Calculated properties

## amorphous (Al2O3)0.483(Sc2O3)0.183(SiO2)0.333
r²SCAN results
remark: a learned potential made the glass
static dielectric constant: 8.405

## amorphous (B2O3)0.471(CaO)0.529
r²SCAN results
remark: a learned potential made the glass
static dielectric constant: 7.819

## amorphous (ZnO)0.811(SnO2)0.137(Al2O3)0.053
r²SCAN results
remark: a learned potential made the glass
static dielectric constant: 13.184

## amorphous ZrO2–GeO2 (52 mol% ZrO2, 48 mol% GeO2)
r²SCAN results
remark: a learned potential made the glass
static dielectric constant: 13.243

## amorphous Zn46Al36In18 oxide
r²SCAN results
remark: a learned potential made the glass
static dielectric constant: 12.236

## amorphous (Al2O3)0.377(Nb2O5)0.197(HfO2)0.361(Ta2O5)0.066
r²SCAN results
remark: a learned potential made the glass
static dielectric constant: 15.222

## amorphous (Al2O3)0.351(SiO2)0.358(Y2O3)0.142(TiO2)0.149
r²SCAN results
remark: a learned potential made the glass
static dielectric constant: 9.369

## amorphous In6Sb13Se81 (at.%)
r2SCAN+rVV10 results
remark: a learned potential made the glass
static dielectric constant: 16.9

## amorphous Zr0.69Hf0.25La0.06O1.41N0.37
r²SCAN results
remark: a learned potential made the glass
static dielectric constant: 23.441

## amorphous (SnO2)0.731(ZrO2)0.194(In2O3)0.075
r²SCAN results
remark: a learned potential made the glass
static dielectric constant: 16.042

## amorphous Si88Mg12 oxynitride with 6% N
r²SCAN results
remark: a learned potential made the glass
static dielectric constant: 4.811

## amorphous (HfO2)0.751(Al2O3)0.105(SiO2)0.144
r²SCAN results
remark: a learned potential made the glass
static dielectric constant: 14.510

## amorphous (ZnO)0.656(SnO2)0.302(Al2O3)0.042
r²SCAN results
remark: a learned potential made the glass
static dielectric constant: 13.530

## amorphous Al0.54La0.46O1.09N0.27
r²SCAN results
remark: a learned potential made the glass
static dielectric constant: 17.775

## amorphous Al0.75Si0.25O1.37N0.17
r²SCAN results
remark: a learned potential made the glass
static dielectric constant: 7.548

## non-crystalline SiCaOxNy (Si:Ca = 56:44, O:N = 69:31)
r²SCAN results
remark: a learned potential made the glass
static dielectric constant: 10.078